Calculated properties

Formula	System	Functional	Remark	Result
α-cristobalite SiO2(101) with a single-silanol density of 4.9 nm⁻²	reaction O-AlMeCl* + H2 → O-AlHCl* + CH4 (co-reactant's ligand exchange; following O-H* + AlMe2Cl → O-AlMeCl* + CH4; the grafted Al is bonded to one O and one OH of the surface), cell area 1.63 nm²	r²SCAN+rVV10	not checked against measurements	adsorption energy before reaction (negative if bound) -0.07 eV; reaction energy (from the separated reactants to the separated products) -0.14 eV; reaction energy (from the separated reactants to the adsorbed products, before desorption) -0.33 eV; desorption energy of the gaseous product 0.19 eV
clean Si(001)-2×1	reaction H2S(g) → SH* + H* (dissociative adsorption) at neighbouring atoms of two dimers in one row (bare Si and bare Si), 2.36 nm² cell	HSE06-D3(BJ)//r²SCAN+rVV10	not checked against measurements	adsorption energy before reaction (negative if bound) -1.09 eV
H-covered Ge(001)-2×1	reaction SnCl2(g) + H* → SnHCl2* (insertion in a surface bond) at a surface Ge atom, 2.56 nm² supercell	HSE06-D3(BJ)//r²SCAN+rVV10	not checked against measurements	adsorption energy before reaction (negative if bound) -0.93 eV; reaction energy (from the separated reactants to the product) -0.87 eV
β-Si3N4(0001) with NH2 and NH coverages of 6.0 and 6.0 nm⁻²	etch step (*N)SiF3 + FNO(g) → *N(NO) + SiF4(g) (FNO breaking the last Si-N back bond; once the site has reacted with 2 HF), cell area 1.50 nm²	HSE06-D3(BJ)//r²SCAN+rVV10 with a ωB97M-V cluster correction	not checked against measurements	adsorption energy before reaction (negative if bound) -0.35 eV; reaction energy (from the separated reactants to the separated products) -1.16 eV; reaction energy (from the separated reactants to the adsorbed products, before desorption) -1.41 eV; desorption energy of the gaseous product 0.25 eV